Simulation summary

| Compound | Symmetry | Case | Method | Remark | Result |
|---|---|---|---|---|---|
| Ni3P | I-4 | +2.4% [001] uniaxial strain, lateral dimensions fixed | MACE-MPA-0 (machine-learned potential) | - | elastic strain energy 4.899 meV atom⁻¹; stress along the uniaxial loading direction (positive for tension) 5.718 GPa |
| Ca2W2N5 | C2/m | sheared by +1.5% between the [010] and [001] axes | PET-OMAD-S (machine-learned potential) | - | elastic strain energy 0.664 meV atom⁻¹; shear stress 0.953 GPa |
| Hg2Zn3S2Te3 | R3m | +3% uniaxial strain along [1-100], other dimensions held | r²SCAN | - | elastic strain energy 5.440 meV atom⁻¹; stress along the uniaxial loading direction (positive for tension) 2.105 GPa |
| Ba2BiTaO6 | Pmm2 | -3% uniaxial strain along [010] | PBEsol | - | elastic strain energy 3.222 meV atom⁻¹; stress along the uniaxial loading direction (positive for tension) -1.926 GPa |
| MgZnO2 | Cm | -1.6% biaxial strain in the (001) plane | rigid-ion Morse (force field) | - | elastic strain energy 3.004 meV atom⁻¹; average in-plane stress (σxx + σyy)/2 (tensile > 0) -2.557 GPa |
| Zr3InN | Pm-3m | -3% [001] uniaxial strain, lateral dimensions fixed | PBEsol | doubtful | elastic strain energy 8.838 meV atom⁻¹ |
| antiperovskite Li3SeH | - | +0.5% isotropic strain within the (111) plane | LDA | - | elastic strain energy 0.196 meV atom⁻¹; average in-plane stress (σxx + σyy)/2 (tensile > 0) 0.576 GPa |
| A15 Ta3Sn | - | +2% isotropic strain within the (110) plane | CHGNet 0.3.0 (machine-learned potential) | - | elastic strain energy 6.947 meV atom⁻¹; average in-plane stress (σxx + σyy)/2 (tensile > 0) 3.077 GPa |